Computed values

tetragonal intermetallic Y4Rh3Au (space group P4/mmm), neutral Au vacancy, 32-atom supercell | DFT (PBEsol) | DOS within ~0.4 eV of EF 0.585 states/eV per atom
triclinic intermetallic AuCuSn2 (space group P-1), Ga substituting for Sn (site 3 of 3), 1 in every 12 substituted | DFT (PBEsol) | DOS within ~0.4 eV of EF 0.344 states/eV per atom
orthorhombic intermetallic Rh3CuAl4 (space group Pmmm), neutral Al vacancy (next to 4 Cu and 4 Rh), 32-atom supercell | DFT (PBEsol) | DOS within ~0.4 eV of EF 0.398 states/eV per atom
ZrNbNiP (space group P21/m), neutral Ni-on-Zr antisite, 32-atom cell | DFT (PBEsol) | DOS within ~0.4 eV of EF 0.730 states/eV per atom
tetragonal intermetallic Mg5PdAl (space group P4/mmm), neutral Pd-on-Al antisite defect, 56-atom supercell | mBEEF | DOS within ~0.4 eV of EF 0.349 states/eV per atom
hexagonal calcium ruthenium trioxide (CaRuO3) (space group P6322), Y substituting for Ca, 1 in every 6 substituted | DFT (PBEsol) | DOS within ~0.4 eV of EF 0.572 states/eV per atom
orthorhombic MoCoGe4 (molybdenum cobalt germanide) (space group Pmc21), neutral Mo vacancy, 24-atom supercell | DFT (r2SCAN) | DOS within ~0.4 eV of EF 0.407 states/eV per atom
tetragonal ZrCoSi (zirconium cobalt silicide) (space group P4/nmm) | r2SCAN+rVV10 | DOS within ~0.4 eV of EF 0.631 states/eV per atom
Nb5Se4 (space group I4/m), Ga substituting for Nb (7-fold site), 1 in 15 | hybrid DFT (HSE06) | DOS within ~0.4 eV of EF 0.383 states/eV per atom
Ca2Rh3Pt (space group R-3m), Ba substituting for Ca, 1 in 8 | rev-vdW-DF2 | DOS within ~0.4 eV of EF 0.880 states/eV per atom
tetragonal HfNi4Si2 (hafnium nickel silicide) (space group P42/mnm), neutral Ni vacancy, 28-atom supercell | AM05 | DOS within ~0.4 eV of EF 0.750 states/eV per atom
hexagonal Ta4SnC2As (space group P-6m2) | DFT (r2SCAN) | DOS within ~0.4 eV of EF 0.373 states/eV per atom
Ti6N2O (space group P-31m), neutral Ti vacancy, 27-atom cell | DFT (r2SCAN) | DOS within ~0.4 eV of EF 0.682 states/eV per atom
trigonal intermetallic Au4AgCu2Sn5 (space group P3m1), neutral Sn vacancy (site 4 of 5), 36-atom supercell | DFT (r2SCAN) (remark: doubtful) | DOS within ~0.4 eV of EF 0.358 states/eV per atom
tetragonal intermetallic Mn2FePt3Ni6 (space group P4/mmm) | SOGGA | DOS within ~0.4 eV of EF 0.935 states/eV per atom | spin polarization around the Fermi energy -5.96 % | maximum atom-resolved spin moment 3.370 μ_B
hexagonal intermetallic FePdNi6 (space group P-6m2), neutral Ni vacancy (site 2 of 2), 24-atom supercell | HISS (remark: doubtful: the cells may be in different spin or electronic states, so their differences needn't come from the stated change) | DOS within ~0.4 eV of EF 0.216 states/eV per atom | spin polarization around the Fermi energy -14.02 % | net spin magnetization integrated over the cell 25.75 μ_B
ScAu8Ga2 (space group C2/m) | HISS | DOS within ~0.4 eV of EF 0.211 states/eV per atom
CsCl-type YAg, neutral Y vacancy, 32-atom supercell | vdW-DF-cx | DOS within ~0.4 eV of EF 0.804 states/eV per atom
L12 Pt3Sn (space group Pm-3m), Re substituting for Sn, 1 in every 8 substituted | WC | DOS within ~0.4 eV of EF 0.537 states/eV per atom | spin polarization around the Fermi energy 8.83 % | maximum atom-resolved spin moment 1.116 μ_B
V4Ru3Co (space group P4/mmm), Fe substituting for Ru (8-fold site), 1 in 12 | DFT (r2SCAN) | DOS within ~0.4 eV of EF 0.976 states/eV per atom | spin polarization around the Fermi energy 45.02 % | net spin magnetization integrated over the cell 16.75 μ_B | maximum atom-resolved spin moment 2.213 μ_B
rhombohedral SrMg2Zn2Ge2 (strontium magnesium zinc germanide) (space group R-3m), Sb substituting for Ge, 1 in every 8 substituted | PBEsol+D3(BJ) | DOS within ~0.4 eV of EF 0.283 states/eV per atom
cubic niobium monoxide (NbO) (space group Pm-3m) | EV93 | DOS within ~0.4 eV of EF 0.388 states/eV per atom
cubic intermetallic VIr3 (space group Pm-3m) | HSE03 | DOS within ~0.4 eV of EF 0.400 states/eV per atom
ScFeCo2Sb2 (space group Pmn21), Cu substituting for Co (next to 1 Fe, 4 Sb and 3 Sc), 1 in 8 | r2SCAN+rVV10 | DOS within ~0.4 eV of EF 0.390 states/eV per atom | spin polarization around the Fermi energy 47.64 % | net spin magnetization integrated over the cell 14.01 μ_B | maximum atom-resolved spin moment 3.205 μ_B
rhombohedral intermetallic VW8Mo4 (space group R-3m) | r2SCAN+SOC | DOS within ~0.4 eV of EF 0.430 states/eV per atom
CrPt5P (space group P4/mmm), neutral Cr-on-Pt antisite (12-fold site), 28-atom cell | DFT (PBEsol) (remark: doubtful) | DOS within ~0.4 eV of EF 0.749 states/eV per atom | spin polarization around the Fermi energy 60.97 % | net spin magnetization integrated over the cell 9.191 μ_B | maximum atom-resolved spin moment 2.920 μ_B
HfNb7Al2C6 (space group P3m1), Hg substituting for Al (next to 6 Al and 6 Nb), 25% Hg | DFT (r2SCAN) | DOS within ~0.4 eV of EF 0.259 states/eV per atom
trigonal intermetallic Ag2Zn7 (space group P-31m) | DFT (r2SCAN) | DOS within ~0.4 eV of EF 0.268 states/eV per atom
Sc2PdPt8Bi (space group I4/mmm), far pair | optB86b-vdW | DOS within ~0.4 eV of EF 0.527 states/eV per atom
tetragonal Sr2Rh3AgSb4 (strontium rhodium silver antimonide) (space group P-4m2), neutral Rh-on-Sb antisite defect (site 2 of 3), 30-atom supercell | rev-vdW-DF2 | DOS within ~0.4 eV of EF 0.673 states/eV per atom
BaSrMn2O5 (space group P4/mmm), Ni substituting for Mn, 1 in 8 | r2SCAN+rVV10 (remark: not the ground state) | DOS within ~0.4 eV of EF 0.161 states/eV per atom | spin polarization around the Fermi energy 86.30 % | net spin magnetization integrated over the cell 29 μ_B | maximum atom-resolved spin moment 3.438 μ_B
MnAl12 (space group Im-3) | DFT (r2SCAN) | DOS within ~0.4 eV of EF 0.283 states/eV per atom